compound & space group & functional & mean atomic volume [A^3/atom] \\
\hline
Hf6NiPt & Pm-3, No. 200 & hybrid DFT (HSE06) & 19.4 \\